DFT results

When amorphous As28Ge28Te23Se21 is calculated with r²SCAN+rVV10 (remark: a learned potential made the glass; this method failed its lab check; its conductivities tend to be low), the kAF (T = 100 K) is 0.137 W/(m·K), the kAF (T = 150 K) is 0.145 W/(m·K), the kAF (T = 200 K) is 0.148 W/(m·K), the kAF (T = 250 K) is 0.149 W/(m·K), the kAF (T = 400 K) is 0.151 W/(m·K) and the kAF (T = 500 K) is 0.152 W/(m·K). When glassy zinc hafnium gallium oxide (Hf/(Zn+Hf+Ga) = 0.2, Ga/(Zn+Hf+Ga) = 0.07) is calculated with r²SCAN+rVV10 (remark: a learned potential made the glass), the electronic dielectric constant εel is 3.96 and the zero-frequency dielectric constant is 14.9. When glassy BAlON (26.9 at.% B, 15.8 at.% Al, 43.5 at.% O and 13.7 at.% N) is calculated with r²SCAN+rVV10 (remark: a learned potential made the glass), the cv (harmonic, 500 K) is 1.15 J g⁻¹ K⁻¹ and the cv (harmonic, 600 K) is 1.24 J g⁻¹ K⁻¹. We ran r2SCAN on melt-quenched amorphous Fe-B-Zr (16 at.% B and 10 at.% Zr, balance Fe) (remark: a learned potential made the glass) and found that its density d is 7.29 g/cm^3.